{"compound": "interstitial H near the interface of pseudomorphic Si on Si0.75Ge0.25(001)", "system": "4.1 Å into the Si0.75Ge0.25 from interface 1, bonded to 2 Si at charge +1, bonded to 1 Si at charge -1", "method": "HSE", "remark": "one site in one model", "net spin magnetic moment in charge state +1 [μB]": 0.00, "distance from the H atom to its nearest bonded neighbor, Si, in the +1 charge state [Å]": 1.595, "intrinsic atomic orbital charge, H atom, q = +1 [e]": -0.14}
{"compound": "silicon vacancy close to the Si(111)/SiO2 interface", "system": "7.8 Å into the Si from interface 2, at a site bonded to 4 Si", "method": "HSE", "remark": "one site in one model", "net spin magnetic moment in charge state 0 [μB]": 0.00, "nearest Si–Si spacing across the vacancy for q = 0 [Å]": 2.82}